First-principles data

tetragonal Fe<sub>2</sub>Co<sub>4</sub>GaAs (P4/mmm, No. 123)
functional: DFT-r2SCAN
density: 8.77 g/cm³
energy above competing phases: 47 meV/atom
cohesive energy: 4.44 eV/atom
states at Fermi level: 0.16 per eV per atom

H3B7O9 (R3)
functional: DFT-PBE
density: 0.72 g/cm³
energy above competing phases: 20 meV/atom
cohesive energy: 6.00 eV/atom

triclinic Mn<sub>4</sub>F<sub>13</sub> (P1, No. 1)
functional: r2SCAN+rVV10
density: 3.66 g/cm³
energy above competing phases: 38 meV/atom
cohesive energy: 4.24 eV/atom

Hf2ZrS (R3m)
functional: DFT-r2SCAN
density: 9.73 g/cm³
energy above competing phases: 143 meV/atom
cohesive energy: 6.13 eV/atom
states at Fermi level: 0.63 per eV per atom

monoclinic (Se<sub>5</sub>S<sub>3</sub>)(Br<sub>2</sub>)<sub>2</sub> (Cm, No. 8)
functional: r2SCAN+D4
density: 3.46 g/cm³
energy above competing phases: 102 meV/atom

Sr2Fe2O5 (Pmc21)
functional: DFT-r2SCAN
density: 5.00 g/cm³
energy above competing phases: 8 meV/atom
cohesive energy: 5.39 eV/atom

monoclinic LiPrZnSb<sub>2</sub> (P2<sub>1</sub>/m, No. 11)
functional: r2SCAN+rVV10
density: 5.83 g/cm³
energy above competing phases: 37 meV/atom
states at Fermi level: 0.03 per eV per atom

rhombohedral CsPrTe<sub>2</sub> (R-3m, No. 166)
functional: DFT-PBE
density: 4.28 g/cm³